titanium manganese telluride (Ti2MnTe6) in C2/m, two-dimensional crystal, 2-layer stack / HSE / theoretical VBM–CBM gap: 0.00 eV